{"formula": "Mg4Te3S", "sg": "Pmm2", "case": "start: r²SCAN", "xc": "G0W0 from r2SCAN", "least direct gap by G0W0 from r2SCAN [eV]": 3.60, "excess of the least direct gap over the band gap by G0W0 from r2SCAN [eV]": 0.08}
{"formula": "InAlGeS", "sg": "I212121", "xc": "the study of doping limits (r2SCAN, against HSE06's band edges)", "p-type doping limit above the valence-band top [eV]": 0.18}
{"formula": "Ta3Ga", "sg": "P42/n", "xc": "r²SCAN", "energy of the cheapest swap of two unlike atoms [eV]": 2.55}
{"formula": "Er2MgSe4 spinel", "case": "(100) surface plane", "xc": "r2SCAN+rVV10", "remark": "4f levels left out", "semilocal electron affinity [eV]": 3.90, "semilocal ionisation energy [eV]": 5.70}
{"formula": "TiGeTe6", "sg": "C2/m", "xc": "HSE06", "computed band gap [eV]": 0.56}
{"formula": "orthorhombic Ba2SiO4", "case": "neutral O vacancy defect (Vac_O), μ_O at the O-rich limit", "xc": "r²SCAN", "formation energy [eV]": 6.07}
{"formula": "Sr3GaGe3", "sg": "Imm2", "case": "(001) surface plane", "xc": "r²SCAN", "remark": "on the first side of (001), with the saddle 0.65 eV below the gas", "barrier to splitting gaseous H2O in r2SCAN [eV]": 0.00}
{"formula": "Li3ScBr6", "sg": "C2", "xc": "r2SCAN+rVV10", "formation energy [eV/atom]": -1.83}